Calculated properties

PBEsol+DMFT gives the barium strontium nickel oxide BaSr₃Ni₂O₈ (Amm2, #38) a largest lasting moment of a d shell in the paramagnet of 0.102 μB and a largest instantaneous moment of a d shell of 1.208 μB.
PBEsol+DMFT gives the Mn-Pd-Al compound MnPd₄Al₅ (P4/mmm, #123) a largest lasting moment of a d shell in the paramagnet of 2.509 μB and a largest instantaneous moment of a d shell of 2.912 μB.
PBEsol+DMFT predicts that the Fe-Sn compound FeSn₄ (P4/mcc, #124) has a largest lasting moment of a d shell in the paramagnet of 0.463 μB, a largest instantaneous moment of a d shell of 1.767 μB and a mass enhancement of the quasiparticles of 1.467.
PBEsol+DMFT predicts that the manganese cobalt germanide MnCoGe (P-62m, #189) has a largest lasting moment of a d shell in the paramagnet of 3.027 μB and a largest instantaneous moment of a d shell of 3.286 μB.
PBEsol+DMFT gives a neutral Al-on-Ru antisite (14-fold site) in Ru3PtAl4 (R-3m) (32-atom cell) a largest lasting moment of a d shell in the paramagnet of 0.049 μB and a largest instantaneous moment of a d shell of 1.364 μB.
PBEsol+DMFT predicts that the Mn-Ni-Sn compound MnNiSn (P6₃/mmc, #194) has a largest lasting moment of a d shell in the paramagnet of 3.411 μB and a largest instantaneous moment of a d shell of 3.578 μB.
PBEsol+DMFT predicts that neutral antisite Mn on the Ca sublattice in Ca₂MnSbO₆ (C2/m, #12) (40-atom cell) (remark: not the ground state) has a largest lasting moment of a d shell in the paramagnet of 4.878 μB and a largest instantaneous moment of a d shell of 4.890 μB.
PBEsol+DMFT gives the (110) surface plane of nickel vanadium oxide NiVO₄ (C2/c, #15) (13.6 Å film) a largest lasting moment of a d shell in the paramagnet of 1.757 μB and a largest instantaneous moment of a d shell of 1.830 μB.
PBEsol+DMFT gives the (11-20) surface plane of Co-Pd compound Co₆Pd (R-3m, #166) (3.8 Å film) a largest lasting moment of a d shell in the paramagnet of 1.537 μB, a largest instantaneous moment of a d shell of 1.864 μB and a mass enhancement of the quasiparticles of 3.645.
PBEsol+DMFT predicts that a slab cut parallel to the (110) plane of Cr-Zn compound CrZn₄ (about 13 Å thick ({210} on the underlying cubic axes), with Cd for the outermost Zn) has a largest lasting moment of a d shell in the paramagnet of 3.556 μB and a largest instantaneous moment of a d shell of 3.738 μB.
PBEsol+DMFT gives Sb substituting for Si in Fe5Ga2Si (I4/mmm) (1 in 4) a largest lasting moment of a d shell in the paramagnet of 2.240 μB and a largest instantaneous moment of a d shell of 2.534 μB.
PBEsol+DMFT gives a Te-for-Ni substitution in Ni₂SiO₄ (Fd-3m, #227) (1 in 8) a largest lasting moment of a d shell in the paramagnet of 1.905 μB and a largest instantaneous moment of a d shell of 1.937 μB.